First-principles data

| formula | system | method | remark | result |
|---|---|---|---|---|
| Ge dangling bond back-bonded to three Si atoms near the SiO$_2$/relaxed Si$_{0.75}$Ge$_{0.25}$(001) interface | 0.5 Å into the Si0.75Ge0.25 from interface 2, total charge 0, reaction: Ge• + H2 → Ge-H + H | LC-ωPBE | one path at one site in one model; the same calculation in HSE06 missed its lab check | relative energy of the initial state (zero: separated neutral dangling bond and H$_2$ gas molecule) 0.03 eV; energy of the transition state with respect to the neutral dangling bond plus free H$_2$ 1.32 eV; reaction energy at infinite separation of reactants and products 1.24 eV |
| •Si≡O_3 centre near the Si(001)/SiO$_2$ interface (model 2) | 2.6 Å into the amorphous SiO2 from interface 1, total charge 0, reaction: Si• + H2 → Si-H + H | HSE06 | one path at one site in one model; the reactants have a lower arrangement; this method missed its lab check | relative energy of the initial state (zero: separated neutral dangling bond and H$_2$ gas molecule) 0.31 eV |
| Ga3≡N• dangling bond near the Si$_3$N$_4$/polar GaN interfaces | 0.9 Å into the GaN from interface 2, the N face, (000-1), of GaN against Si3N4, total charge 0, reaction: N• + H2 → N-H + H | HISS | one path at one site in one model; the released atom ends up bonded, not free; an end point may not be fully relaxed; not checked against measurements | relative energy of the initial state (zero: separated neutral dangling bond and H$_2$ gas molecule) 0.12 eV; reaction energy at infinite separation of reactants and products -0.41 eV |
| near-interface Ge dangling bond with three O back-bonds at GeO$_2$/Ge(001) | 3.7 Å into the amorphous GeO2 from interface 2, total charge 0, reaction: Ge• + H2 → Ge-H + H | HISS | one path at one site in one model; not checked against measurements | relative energy of the initial state (zero: separated neutral dangling bond and H$_2$ gas molecule) -0.02 eV; energy of the transition state with respect to the neutral dangling bond plus free H$_2$ 1.08 eV; formation energy of the final state from the neutral dangling bond and gas-phase H$_2$ 0.83 eV; reaction energy at infinite separation of reactants and products 0.83 eV |